First-principles data

Q: What does HSE06, on the structure from r2SCAN+U give for lithium gadolinium molybdate (I-4, #82)?
A: The electronic contribution to the dielectric constant is 3.91.

Q: What does HSE06+D3 give for CuGa2AsS2 (I-4m2, #119)?
A: The calculated smallest direct gap is 1.27 eV, the ρ is 4.86 g/cc and the E_hull (compound itself excluded from the hull) is 41 meV per atom.

Q: What does r2SCAN+DMFT at 600 K with a fixed double counting, paramagnetic, with an assumed rate for phonons give for Mn3Ni9Ga4 (Pm-3m, #221)?
A: The ρ(T = 600 K) calculated within DMFT is 71 μΩ-cm and the Seebeck coefficient S of the paramagnetic phase at T = 600 K from DMFT is -5 uV/K.

Q: What does DFT-HSE06 give for lithium orthotantalate (P2/c, #13)?
A: The κL along a at 300 K (HSE06, BTE) is 2.04 W/(m K), the lattice thermal conductivity along the b axis at 300 K from the Boltzmann transport equation with HSE06 is 2.35 W/(m K), the HSE06 lattice thermal conductivity κ_lat in the c direction at 300 K from the phonon Boltzmann equation is 3.02 W/(m K), the HSE06 BTE mean free path Λ50 at 50% thermal conductivity accumulation at 300 K is 25.1 nm, the average isotopically pure lattice thermal conductivity at 300 K (BTE, HSE06) is 2.50 W/(m K) and the HSE06-BTE ratio of four-phonon to total scattering for heat-conducting modes at T = 300 K is 10.4 %.